First-principles data

hydroxylated α-cristobalite SiO2(101) (4.9 single silanols/nm²), reaction O-H* + Ru(tmm)(CO)3 → O-Ru(CO)3(tmm·H)* (Ru(tmm)(CO)3 = tricarbonyl(trimethylenemethane)ruthenium) at a full inhibitor layer of (dimethylamino)trimethylsilane (bound by SiMe3(NMe2) + H* → SiC3H9* + C2H7N; 2.5 per nm²), 1.63 nm² surface unit cell, gas-phase pressure of 10 Pa
functional: transition-state theory on ωB97M-V//r2SCAN+rVV10
remark: not checked against measurements; from a constrained structure, not a true saddle; with estimated vibrations
Arrhenius activation energy at 250 °C, relative to the adsorbed state: 2.19 eV
log10 of the first-order rate constant for reaction of the adsorbed species, in s⁻¹, at 250 °C: -8.7
log10(k_−1/s⁻¹) for the reverse step at 250 °C: 3.1
log10(forward TOF / s⁻¹) at 250 °C, without the back reaction: -18.1

W (110), bare, reaction MoO2Br2 → MoO2Br* + Br* at a full inhibitor layer of aniline (bound by aniline → C6H6N* + ½ H2; 2.7 per nm²), less one molecule per cell,, 1.48 nm² surface unit cell, gas-phase pressure of 10 Pa
functional: transition-state theory on rev-vdW-DF2//r2SCAN+rVV10
remark: not checked against measurements; with estimated vibrations
Arrhenius activation energy at 400 °C, relative to the adsorbed state: 0.28 eV
log10 of the first-order rate constant for reaction of the adsorbed species, in s⁻¹, at 400 °C: 11.1
log10(k_−1/s⁻¹) for the reverse step at 400 °C: 11.6
log10(forward TOF / s⁻¹) at 400 °C, without the back reaction: 4.1

OH-terminated amorphous HfO2 (6.7 OH nm⁻²), reaction MoOCl4 → MoOCl3* + Cl*, 1.19 nm² surface unit cell, gas-phase pressure of 10 Pa
functional: transition-state theory on HSE06-D3(BJ)//r2SCAN+rVV10
remark: r2SCAN+rVV10 missed its lab check on sticking probabilities; a lower path may exist; a proton moves first, over the path's highest saddle; includes a rearrangement of the surface; one patch of a glass that a learned potential made; other bonds change too
Arrhenius activation energy at 250 °C, relative to the adsorbed state: 0.23 eV
log10 of the first-order rate constant for reaction of the adsorbed species, in s⁻¹, at 250 °C: 9.8

clean TiN (100) facet, reaction C5H7N2* + H2 → IMe + H* at a full inhibitor layer of 1,3-dimethylimidazol-2-ylidene (bound by IMe → C5H7N2* + ½ H2; 3.4 per nm²), 1.78 nm² surface unit cell, gas-phase pressure of 10 Pa
functional: transition-state theory on optB88-vdW//r2SCAN+rVV10
remark: r2SCAN+rVV10 missed its lab check on layers' densities and losses; a higher saddle may lie on the way
Arrhenius activation energy at 250 °C, relative to the adsorbed state: 0.98 eV
log10 of the first-order rate constant for reaction of the adsorbed species, in s⁻¹, at 250 °C: 0.9
log10(k_−1/s⁻¹) for the reverse step at 250 °C: 6.8
log10 of the reactive uptake coefficient at 250 °C: -15.6

Ru (0001), bare, reaction Ru(EtCp)2 → C14H17Ru* + H* (by C-H scission; Ru(EtCp)2 = bis(ethylcyclopentadienyl)ruthenium) at a full inhibitor layer of (tert-butyl)(dimethylamino)dimethylsilane (bound by SiMe2(tBu)(NMe2) → SiC8H20N* + ½ H2; 1.9 per nm²), 1.57 nm² surface unit cell, gas-phase pressure of 10 Pa
functional: transition-state theory on rev-vdW-DF2//r2SCAN+rVV10
remark: not checked against measurements; an unconfirmed saddle; the inhibitors move aside, over an unknown barrier; with estimated vibrations
Arrhenius activation energy at 250 °C, relative to the adsorbed state: 1.86 eV
log10 of the first-order rate constant for reaction of the adsorbed species, in s⁻¹, at 250 °C: -5.1
log10(k_−1/s⁻¹) for the reverse step at 250 °C: 7.1
log10 of the reactive uptake coefficient at 250 °C: -17.2